First-principles data

We ran PBEsol on Pca2₁ ZrO₂ with 3.12% Ba on cation sites, compensated by vacancies on 1.56% of O sites (film orientation (001), biaxial strain +2%, one Zr₃₁BaO₆₃ SQS, switching path: uniform, via tetragonal) (remark: not checked against measurements; the tetragonal structure is no minimum here, so the path may pass by others) and found that its energy barrier to polarisation reversal, ΔE_b is 36.4 meV per formula unit, its reaction energy of polarization switching, E_final − E_initial, without dopant rearrangement is 31.7 meV per formula unit and its ferroelectric polarization P_s along c, half of the total reversal 2P_s is 41.0 μC/cm².

We ran PBE0-D3(BJ) on the gas-phase reaction BH2(NHMe) → BH + MeNH2 (remark: not checked against measurements) and found that its enthalpy of reaction at 298 K is 527.2 kJ/mol and its entropy of reaction, ΔS_rxn (T = 298 K, P = 1 bar) is 144 J/(mol K).

When the reaction O-H* + Hf(MeCp)2Me2 → O-Hf(MeCp)Me2* + MeCpH (Hf(MeCp)2Me2 = dimethylbis(methylcyclopentadienyl)hafnium) on a-TiO₂ (4.1 OH/nm²) (10 Pa gas pressure, 1.46 nm² cell) is calculated with transition-state theory on optB88-vdW//r²SCAN+rVV10 (remark: r2SCAN+rVV10 missed its lab check on sticking probabilities; an upper limit; one patch of a glass that a learned potential made; with estimated vibrations), the log10 of the net rate per site in s⁻¹ at 150 °C, for this reaction in the absence of competing ones is 0.0, the log10 of the net rate per site in s⁻¹ at 250 °C, for this reaction in the absence of competing ones is 0.8, the log10 of the net rate per site in s⁻¹ at 350 °C, for this reaction in the absence of competing ones is 0.3 and the log10 of the net rate per site in s⁻¹ at 450 °C, for this reaction in the absence of competing ones is -0.1.

When sigma-5 (210)[001] symmetric tilt grain boundary in fcc Rh with H impurity (1 solute atom per 0.81 nm²) is calculated with r²SCAN (remark: only its sign was checked against measurements; the host has moments that may be an artifact), the Rice-Wang ΔW_sep per solute, most favorable free-surface site on either side of the fracture (< 0 embrittling) is -0.43 eV and the ΔW_sep per unit area with the solute on its preferred fracture surface, at the most stable site is -0.09 J/m2.

We ran B3LYP-D4/C-PCM with no outer waters on the aqueous [Cu(C₄H₅NO₄)(H₂O)]⁻ ion (distorted T-shaped, singlet, ligand bound by 1 amine N and 1 carboxyl O; ligand, in any protonation state: iminodiacetate) and found that its distance from the Cu center to the coordinated carboxyl oxygen is 1.949 Å, its d(Cu–N_amine) is 2.252 Å and its distance between copper and the coordinated water oxygen is 1.971 Å.

When the reaction Ru(tmm)(CO)3 → Ru(tmm)(CO)2* + CO (Ru(tmm)(CO)3 = tricarbonyl(trimethylenemethane)ruthenium) at a full inhibitor layer of acetic acid (bound by AcOH + OH* → C2H3O2* + H2O; 5.7 per nm²), less one molecule per cell, on wurtzite CoO(0001) with 5.7 bridging OH per nm² (a model of native cobalt oxide) (1.40 nm² periodic slab model) is calculated with r²SCAN+rVV10 (remark: not checked against measurements), the TS energy relative to separated reactants is 1.45 eV, the barrier height measured from the adsorbed state is 2.18 eV, the inhibitor-induced shift in transition-state energy (inhibited minus uninhibited surface, each at its best site) is 0.76 eV, the reaction energy from the separated reactants to the adsorbed products is 1.02 eV and the reaction energy from the separated reactants to the separated products is 1.04 eV.

We ran rev-vdW-DF2 on Al(C₂H₅)₂(acac) on Al/Rh-terminated RhAl(110) (acac: acetylacetonate) (remark: this method missed its lab check on binding energies) and found that its harmonic Gibbs free energy of adsorption at 10 Pa and 200 °C is -0.03 eV, its harmonic Gibbs free energy of adsorption at 10 Pa and 300 °C is 0.33 eV and its harmonic Gibbs free energy of adsorption at 10 Pa and 400 °C is 0.67 eV.

We ran HSE06 on r²SCAN+rVV10 geometries on tetragonal (P42/nmc) HfO2 with Sc on 12.5% of the cation sites and Ta on 12.5% of the cation sites (stress-free, one quasi-random Hf24Sc4Ta4O64 cell) (remark: not checked against measurements; the tetragonal cell is distorted, and is tetragonal only on average) and found that its HOMO offset relative to the polar orthorhombic Pca2_1 phase, with levels aligned at the anions is -0.07 eV and its conduction band edge relative to that of the polar Pca21 phase, with levels aligned at the anions is 0.14 eV.